Crystal & Symmetry & System & Method & Result \\
\hline
rhombohedral Al$_4$NiRhRu$_2$ & No. 166 & - & WC & mean density of states in a window of roughly ±0.4 eV centred on E$_F$ 0.220 states/eV per atom \\
trigonal NiCoTiSi$_6$ & No. 156 & neutral Ti-on-Ni antisite defect (TiNi), 36-atom supercell & DFT (PBE) & average outward relaxation of the first-neighbor shell around the defect 0.111 Å; maximum atomic displacement in the host lattice 0.355 Å \\
Al2SeS & P-6m2 & neutral S-on-Al antisite (next to 1 Al and 3 Se), 72-atom cell & PBE+D3(BJ) & average outward relaxation of the first-neighbor shell around the defect 0.041 Å; maximum atomic displacement in the host lattice 0.559 Å \\
CaF$_2$ (calcium fluoride) & - & (111)-oriented film, film thickness ~13 Å & HSE06@PBE & ionization energy 9.86 eV \\